Li8Zn (I4/mmm) was studied in PET-OMat-S (machine-learned potential), where its minimum optical phonon frequency ω_min at the Γ point (imaginary modes negative) equals 126.8 cm^-1.
Zr2SnB (R-3m) was studied in MACE-MPA-0 (machine-learned potential), where its minimum optical phonon frequency ω_min at the Γ point (imaginary modes negative) equals 64.04 cm^-1.
Within r2SCAN, Ti3Pd5 (P4/mmm) (at 20 GPa) is found to have a volume change of -8.714 %.
Within vdW-DF2, Ti2V2SSe7 (P3m1) is found to have a density of states within about 0.4 eV of the Fermi energy of 0.487 states/eV per atom, a spin polarization around the Fermi energy of -10.74 % and a largest on-site spin moment of 1.143 Bohr magnetons.
Ti4Ru5Al (P4/mmm) was studied in PET-OMat-S (machine-learned potential) (remark: without LO-TO splitting), where its highest Γ-point phonon frequency equals 372 cm^-1.
Within PET-OMAD-S+D3(BJ) (machine-learned potential), K2Fe2AlGaH12 (C2) (+1.5% biaxial strain in the (001) plane) is found to have a cell volume per atom of 10 Å^3/atom.
Within HSE06, Zr3Pd2Ni2Bi2As2 (Pm) (remark: doubtful: it includes the strain energy of another functional's geometry) is found to have a formation energy from the elements of -0.8 eV/atom.
Within TM, MoTlOF2 (P4/mmm) (P4/mmm site ordering) is found to have a density of states within about 0.4 eV of the Fermi energy of 0.493 states/eV per atom, a spin polarization around the Fermi energy of -32.11 % and a largest on-site spin moment of 0.626 Bohr magnetons.